Computed values

| compound | space group | system | theory | result |
|---|---|---|---|---|
| GaAlNAs(112̄0) slab | R3m, rhombohedral | slab thickness = 7.1 Å | DFT (PBEsol) | VBM depth below vacuum 4.89 eV |
| Hf₂SSe₂Te | Pm, monoclinic | - | PBE+D3(BJ) | theoretical band gap 0.00 eV |
| In₂GaAs₃(112̄0) slab | P3m1, trigonal | slab thickness = 10.7 Å | r2SCAN meta-GGA | γ_surf 0.56 J/m2 |
| ordered Cd₀.₂Hg₀.₈S(112̄0) slab | R3m, rhombohedral | slab thickness = 4.1 Å | DFT (PBEsol) | electron affinity (EA) 4.25 eV |